[r2SCAN+SOC] Y₂Sb (space group P4/nmm): calculated electronic band gap = 0.0 eV